Simulation summary

Compound	Symmetry	Case	Functional	Remark	Result
nitratine (sodium nitrate)	-	biaxially strained by -0.75% in the (11-20) plane	PET-OMAD-S (machine-learned potential)	-	energy relative to the unstrained cell 0.247 meV/atom; mean in-plane stress, positive in tension -0.423 GPa
Mn3FePd3Ni intermetallic	No. 44	uniaxial strain ∥ [100]: +1.5%	PET-OMat-S (machine-learned potential)	not the ground state	energy relative to the unstrained cell 0.841 meV/atom; uniaxial stress, positive in tension 1.295 GPa
Ga2B3P5	No. 44	uniaxial strain ∥ [001]: -1.2%	PET-OMAD-S+D3(BJ) (machine-learned potential)	-	energy relative to the unstrained cell 1.109 meV/atom; uniaxial stress, positive in tension -2.093 GPa
SrPbTi2O6	P4/mmm	-0.75% biaxial strain in the (001) plane	revTPSS	-	energy relative to the unstrained cell 1.892 meV/atom; mean in-plane stress, positive in tension -2.856 GPa